Computed values

Within r2SCAN-L, NbNiRhAl3 (space group I4/mmm, no. 139) is found to have an E_form of -0.67 eV per atom.

ordered Fe3Al0.5Ga0.5Si2 (space group I4/mmm, no. 139) (+3% uniaxial strain parallel to [001]) was studied in r²SCAN, where its calculated electronic band gap equals 0.00 eV.

NaCaP (space group F-43m, no. 216) was studied in HSE, where its calculated lowest direct bandgap equals 2.784 eV.

Au2AgCu (space group Immm) was studied in r2SCAN+rVV10, where its calculated electronic band gap equals 0.00 eV.

alpha-B (space group R-3m) (-2.4% biaxial strain in the (0001) plane) was studied in GGA-PBEsol, where its strain energy per atom equals 15.83 meV/atom and its mean in-plane normal stress in the tension-positive convention equals -15.56 GPa.

AgAl3As2Te2 (space group P-4m2) (+1.6% biaxial strain in the (100) plane, other dimensions held) was studied in r²SCAN (remark: doubtful), where its average ε∞ equals 8.066 and its mean long-wavelength refractive index equals 2.840.

Within DSH, Rb2HOBr (space group P21/m, no. 11) (+0.5% uniaxial strain parallel to [001]) is found to have a calculated lowest direct bandgap of 7.549 eV.

HgBe3S2Te2 (space group P3m1, no. 156) was studied in GGA-PBEsol, where its E_form equals -0.45 eV per atom.

Within GGA-PBEsol, Ba8SbP3 (space group Amm2) is found to have an E_form of -0.82 eV per atom.

Within HSE, YScIn2N4 (space group P4mm, no. 99) (under biaxial strain of -2% in the (001) plane) is found to have a calculated electronic band gap of 1.64 eV.

BaHgSe2 (space group Amm2, no. 38) (-1% uniaxial strain parallel to [100]) was studied in r²SCAN (remark: without LO-TO splitting), where its highest optical phonon frequency at Γ equals 236 cm⁻¹.

Within PET-MAD-S 1.6 (machine-learned potential), Ti5Pt3 (space group Cmmm, no. 65) is found to have a Hill-averaged shear modulus GH of 37.11 GPa, a Young's modulus E in the Hill approximation of 103.4 GPa, a Voigt-Reuss-Hill Poisson ratio ν_VRH of 0.392, a longitudinal sound speed in the polycrystalline material of 4.401 km s⁻¹, a transverse sound velocity vt of the polycrystalline aggregate of 1.851 km s⁻¹ and an elastic Debye temperature θD of 248.4 K.

Within r²SCAN, VNi6Bi (space group P4/mmm, no. 123) (under biaxial strain of -1% in the (001) plane) is found to have a strain energy per atom of 1.740 meV/atom and a mean in-plane normal stress in the tension-positive convention of -2.493 GPa.

Within GGA-PBEsol, SrMgLaIn (space group P4mm) is found to have a lowest ω_opt(Γ) (< 0 if imaginary) of 78.12 cm⁻¹.

ordered ZnSiP1.5Sb0.5 (space group C2, no. 5) was studied in r²SCAN (remark: doubtful), where its average ε∞ equals 10.86 and its mean long-wavelength refractive index equals 3.296.

Within rVV10, GeSb2Te4 (space group R3m, no. 160) (under +2.25% shear between [1-100] and [0001]) is found to have a lowest ω_opt(Γ) (< 0 if imaginary) of 31.00 cm⁻¹.

ordered Zn0.75Hg0.25Te (space group R3m, no. 160) was studied in r2SCAN+rVV10 (remark: doubtful: it includes the strain energy of another functional's geometry), where its E_form equals -0.42 eV per atom.

BeZnTe2 (space group Pmn21) (+2.4% uniaxial strain along [001]) was studied in GGA-PBEsol, where its atomic volume equals 25.0 Å³/atom.

Within HSEsol+SOC, TiMoRu3Ni3 (space group P4mm, no. 99) is found to have a near-Fermi-level density of states (DOS, window half-width ≈ 0.2 eV) of 0.527 states/eV per atom.

Within PBEsol+D3, MgZn2STeSe (space group C2) (remark: doubtful: it includes the strain energy of another functional's geometry) is found to have an E_form of -0.77 eV per atom.

Within r²SCAN, HgBe3S2Se2 (space group Pmm2) is found to have a lowest ω_opt(Γ) (< 0 if imaginary) of 28.71 cm⁻¹, an average ε∞ of 6.290 and a mean long-wavelength refractive index of 2.508.

Ga2SbTe3Se (space group Cm, no. 8) was studied in HSE, where its calculated electronic band gap equals 0.00 eV.

Within HSE, SrBeSbH (space group P3m1, no. 156) is found to have an E_form of -0.70 eV per atom.

Within GGA-PBEsol, MgCoNi2C (space group P4/mmm) (remark: without LO-TO splitting) is found to have a highest optical phonon frequency at Γ of 666 cm⁻¹.

ordered Cd0.8Hg0.2Se0.2Te0.8 (space group Imm2, no. 44) was studied in B3PW91, where its calculated electronic band gap equals 1.22 eV.

Within PET-MAD-S 1.6 (machine-learned potential), KBaSb (space group F-43m, no. 216) is found to have a bulk modulus K of 20 GPa.

Within r²SCAN, ordered Ba0.25Sr0.75S (space group P4/mmm, no. 123) is found to have a bulk modulus K of 50 GPa.

Within RPA@r2SCAN, PdGeTe (space group F-43m, no. 216) (remark: doubtful: it includes the strain energy of another functional's geometry) is found to have an E_form of -0.15 eV per atom.

Within SevenNet-0 (machine-learned potential), ordered Ta0.5Nb0.5WC (space group Pm, no. 6) is found to have an atomic volume of 13.4 Å³/atom.

LuMo5 (space group P4/mmm) (+1% uniaxial strain along [100]) was studied in GGA-PBEsol, where its near-Fermi-level density of states (DOS, window half-width ≈ 0.2 eV) equals 0.745 states/eV per atom, its strain energy per atom equals 1.517 meV/atom and its uniaxial stress (tension positive) equals 2.887 GPa.

FeGe2 (space group Fmmm) was studied in PET-OMat-S (machine-learned potential), where its E_form equals -0.06 eV per atom.

Measurements on PbSe (phase not stated) at ambient pressure find a band gap of 0.27 eV (300 K, direct, at L point). Within HISS+SOC, PbSe (space group P21/m, no. 11) (under 1.5 GPa) is found to have a calculated electronic band gap of 0.74 eV.